First-principles data

crystal; system; theory; remark; Zn 2p XPS binding energy shift vs. the mean over Zn atoms in the defect-free film [eV]
low-density amorphous structure of InGaZnO4 at 5.24 grams per cubic centimetre; "Zn atom (neighbours O at 1.97, 1.98, 2.11 and 2.31 Å; H at 1.74 Å; nearest metal Ga at 2.78 Å; 1.74 Å from the defect) at an O vacancy holding one H (charge +1; as H on metal; the missing O was bonded to 1 In and 2 Zn; nearest metals Zn at 1.8 Å, In at 2.2 Å, Zn at 2.9 Å, Ga at 3.1 Å and Ga at 3.2 Å)"; r²SCAN ΔSCF; "not checked against measurements; a learned potential made the glass; without the cell's charged background, about 0.2 eV higher per unit of positive charge"; 0.29